Calculated properties

| Formula | Case | Theory | Remark | Charge transition level above the Ge VBM for -2 → -1, at the fixed geometry of the initial charge state [eV] | Structural relaxation energy after vertical charging, q = -2 to q = -1 [eV] | ΔQ = (Σ m_i ΔR_i²)^½ between charge states -1 and -2 [amu^½ Å] |
|---|---|---|---|---|---|---|
| O vacancy close to the Ge(001)/GeO2 interface | 0.1 Å deep in the a-GeO2 layer measured from interface 2, bonded to 2 Ge | HSE | one site in one model; a metastable level; this method missed its lab check | 0.10 | 0.54 | 3.9 |